Simulation summary

tetragonal CaH6IrNa (P4/nmm), +0.8% equibiaxial strain in (001) by PBEsol → mean atomic volume 10.5 Å3/atom
cubic Cr4InNiSe8 (F-43m) by vdW-DF2 (remark: doubtful: the cell isn't fully relaxed) → mean atomic volume 23.5 Å3/atom